Computed values

Calculations on a surface Si atom (bonded to 4 N, and to N of the adsorbate; 1.6 Å below the adsorbate-free surface's top heavy atom) beside the adsorbed product of the step N-H* + Hf(NMe2)4 → N-Hf(NMe2)3* + HNMe2 on amorphous Si<sub>3</sub>N<sub>4</sub> with NH<sub>2</sub> and NH surface densities of 4.3 and 4.3 nm⁻², respectively (coverage 0.86 per nm²) with r2SCAN+rVV10 (remark: one small patch, and a learned potential made the glass; the surface is metastable, as it has a lower form; the product may have lower forms) yield a smallest bond length d(Si–N) of 1.76 Å, a maximum Si–N bond length of 1.93 Å and a d(Si–N_ads) of 2.00 Å.